The initial uptake of MoOCl4 with no inhibitor on bare Mo(110) versus dried amorphous SiO2, with strained, exposed Si and 1.4 free OH per nm² (gas-phase precursor at a pressure of 10 Pa) was studied in transition-state theory on r2SCAN+rVV10 (no better than guessing on published processes) (remark: this method missed its lab check on sticking probabilities; first steps on ideal surfaces, not a film's selectivity; one patch of a glass that a learned potential made; the slab has a lower form; this approach missed its lab check on selectivity; uptake on Mo(110) may be too high; uptake on dried SiO2 may be too high), where its log10 of the uptake rate on Mo(110) over that on dried SiO2 (250 °C) equals 0.0, its log10 of the uptake rate on Mo(110) over that on dried SiO2 (400 °C) equals 0.0 and its log10 of the uptake rate on Mo(110) over that on dried SiO2 (550 °C) equals 0.2.